## α-quartz SiO2 (space group P3221), P on Si's site next to a vacancy of Si, charge 0, spin 1/2, about C1 symmetry, nucleus: P with 4 O at 1.45 to 1.58 Å, part of the defect, 3.87 Å from the atom with the most spin
r²SCAN on HSE06 geometries results
remark: the isotropic part lacks core polarization
isotropic component of the phosphorus-31 hyperfine tensor: -0.31 MHz
dipolar ³¹P hyperfine coupling T (A∥ = A_iso + 2T): 0.53 MHz

## clean surface of InGaZnO4 in the amorphous phase, N atom (bonded to 2 C and Sn) of intact adsorbed Sn(NMe2)4, coverage 0.86 per nm²
r²SCAN+rVV10 results
remark: one small patch, and a learned potential made the glass
smallest bond length d(N–C): 1.44 angstrom
largest bonded N–C distance: 1.45 angstrom
d(N–Sn): 2.07 angstrom
height along the surface normal, measured from the adsorbate-free slab's topmost heavy atom: 2.5 angstrom

## aniline adsorbed on hydroxylated monoclinic HfO2(001), with 7.6 bridging OH per nm², coverage 0.95 per nm², intact
ωB97M-V//r²SCAN+rVV10 results
remark: not checked against measurements
electronic adsorption energy ΔE_ads, exothermic negative: -1.35 eV